Calculated properties

InScAl2S6 (Cm) | HSEsol | calculated direct gap Eg,dir 2.518 eV
TiSi5C6 (P3m1), under uniaxial strain of -0.5% in the [11-20] direction | GFN1-xTB (tight binding) | calculated direct gap Eg,dir 0.852 eV
InGaPSb (P3m1) | HSE06+D3(BJ) | calculated direct gap Eg,dir 0.675 eV
BaHF (F-43m) | DFT-HSE06 | calculated direct gap Eg,dir 5.030 eV